Simulation summary

Within r²SCAN+rVV10, the band of the Si-H stretch of SiH2 bonded to Cl and Si (2 modes per cell) at the reacting site after the step SiH3Cl(g) → SiH2Cl* + H* (at the two atoms of one dimer (bare Si and bare Si)) on silicon (001) (clean, 2x1 reconstruction) (in-plane cell area of 2.4 nm²) (remark: not checked against measurements; this method's intensities are noisy on Si and Ge, and weak ones by twofold or more; the product may have lower forms) is found to have an integrated IR absorption intensity per cell, polarised along the surface normal of 33 km/mol.

The band of the bend of OH bonded to Si (the 3rd highest in wavenumber of 3 such; one mode per cell) at the reacting site after the step O-SiH2I* + H2O → O-SiH2(OH)* + HI (earlier: SiH2I2 binds at O-H and loses I as HI) on SiO<sub>2</sub>(101) (α-cristobalite, 4.9 single silanols/nm²) (in-plane cell area of 1.6 nm²) was studied in PBEsol (remark: not checked against measurements; the product may have lower forms), where its integrated IR absorption intensity per cell, polarised along the surface normal equals 18 km/mol.

Within PBEsol, the band of the rock of CH3 bonded to N (mixed with the antisymmetric N-C stretch of CH3 bonded to N; the 2nd highest in wavenumber of 3 such; 10 modes per cell) at the reacting site after the step N-H* + Hf(NMe2)4 → N-Hf(NMe2)3* + HNMe2 on NH<sub>2</sub>/NH-terminated β-Si<sub>3</sub>N<sub>4</sub>(0001) (6.0 NH<sub>2</sub> nm⁻², 6.0 NH nm⁻²) (in-plane cell area of 1.5 nm²) (remark: not checked against measurements; the product may have lower forms; rough, from few k-points) is found to have an IR intensity per cell summed over both in-plane directions of 84 km/mol.

The band of the rock of SiH2 bonded to Cl and O (mixed with the twist of SiH2 bonded to Cl and O; one mode per cell) at the reacting site after the step O-H* + SiH2Cl2 → O-SiH2Cl* + HCl on hydroxylated α-Al<sub>2</sub>O<sub>3</sub>(0001) surface with 15.3 bridging OH groups per nm² (in-plane cell area of 1.4 nm²) was studied in PBEsol (remark: not checked against measurements; the product may have lower forms), where its integrated IR absorption intensity per cell, polarised along the surface normal equals 3.6 km/mol.

Within rev-vdW-DF2, the band of the Ge-H stretch of GeH bonded to three Ge (4 modes per cell) at the reacting site after the step Ge-H* + Hf(NEtMe)4 → Ge-Hf(NEtMe)3* + HNEtMe on dimerized Ge(100) slab (2×1 reconstruction, one terminal H per dimer atom) (in-plane cell area of 1.3 nm²) (remark: not checked against measurements; the product may have lower forms) is found to have an integrated IR absorption intensity per cell, polarised along the surface normal of 76 km/mol.